First-principles data

| Formula | Space group | Theory | Bulk modulus B0 [GPa] |
|---|---|---|---|
| ordered Ga0.875Al0.125N | P3m1, No. 156 | r²SCAN+rVV10 | 202 |
| YSBr | Pmmn, No. 59 | r²SCAN+rVV10 | 26 |
| LaSb3O9 | Cmcm, No. 63 | r²SCAN+rVV10 | 154 |
| Cu2BeGeSe4 | I-42m, No. 121 | DFT (r2SCAN) | 72 |